Calculations on a freestanding sheet of SnGeBi₄Te₈ (+2% uniaxial strain along a shortest lattice vector, other dimensions held) with PBEsol yield an electron affinity (EA) of 4.48 eV. Calculations on YIn2N3 (space group P-3m1) with PBE (remark: doubtful) yield a static ε_r of 44.9. Calculations on SiC₃ (space group R3m) (-0.75% biaxial strain in the (0001) plane) with PBEsol yield a perpendicular strain ε_⊥ along the (0001) normal of 0.161 %. With PBEsol, we obtain for a freestanding sheet of B₂PN (+1.6% uniaxial strain along a shortest lattice vector) a m_h* (harmonic average over directions) of 0.313 m_0, an energy difference ΔE with respect to the unstrained lattice of 4.596 meV atom⁻¹ and a 2D uniaxial stress σ (positive in tension) of 2.581 N/m.